First-principles data

Compound & System & Theory & Remark & ¹¹⁵In isotropic hyperfine coupling constant [MHz] & Principal hyperfine parameter A$_{ii}$ of ¹¹⁵In (smallest in magnitude) [MHz] & Middle eigenvalue of the In-115 hyperfine matrix (ordered by magnitude) [MHz] & Strongest principal hyperfine coupling to the indium-115 nucleus [MHz] \\
\hline
a-InGaZnO$_{4}$ at a low density of 4.75 g/cm³ & In atom (neighbours O at 2.03, 2.12, 2.13 and 2.29 Å; H at 1.88 Å; nearest metal In at 3.10 Å; 1.88 Å from the defect) at an O vacancy holding one H (charge 0; as H on metal; the missing O was bonded to 3 In; nearest metals In at 2.3 Å, In at 2.3 Å, In at 3.0 Å, Zn at 3.2 Å and Ga at 3.2 Å) & HSE06 on r2SCAN geometries & not checked against measurements; a learned potential made the glass; this method's Ga and In couplings were 30 to 70% too small in two measured radicals; the isotropic part lacks core polarization; this form is never the stable one in HSE06 & -36.0 & -30.1 & -38.6 & -39.2 \\